Al(CH3CH(CH2)CH3)3 adsorbed on Al-terminated RuAl(100) precovered with 1.9 Me-amd per nm², 1.61 nm² cell, Me-amd: N,N'-dimethylacetamidinate | rev-vdW-DF2 | shortest bond between an Al atom of the adsorbate and an Al atom of the surface 2.65 Å | closest Al(ads)–Ru(surf) contact 2.67 Å | closest C(ads)–Al(surf) contact 2.20 Å | closest H(ads)–Al(surf) contact 2.01 Å | maximum Al-C bond length within the adsorbate 2.28 Å | d_max(C-C) within the adsorbate 1.55 Å